First-principles data

* Pb2GeSi (space group I212121): vdW-DF-C09 (remark: doubtful: it includes the strain energy of another functional's geometry) formation enthalpy 0.35 eV/atom